Simulation summary

non-crystalline InGaZnO$_{4}$ formed by cooling at 270 kelvin per picosecond, O atom (bonded to 1 In, 1 Ga and 1 Zn; 2.85 Å from the defect) at interstitial H (charge -1; as H on metal; nearest metals Zn at 1.6 Å, Zn at 2.0 Å, In at 2.7 Å, Ga at 2.8 Å and Zn at 3.1 Å) by r²SCAN (remark: such values missed their lab check; a learned potential made the glass; usually not the lowest form at this charge; includes a lasting rearrangement of the glass; the sign means little, as η is near 1) => ¹⁷O quadrupolar coupling constant C_Q 4.35 MHz, quadrupole asymmetry parameter η 0.90